{"formula": "wurtzite ZnO", "sg": "P6_3mc", "case": "substitutional technetium on the zinc site, charge +1, spin 2, about Cs symmetry, nucleus: O with 3 Zn at 1.95 to 2.03 Å and 1 Tc at 2.05 Å, 2.05 Å from the atom with the most spin, mean of 2 alike", "xc": "HSE06", "net p spin on the atom (in its PAW sphere) [electrons]": 0.082}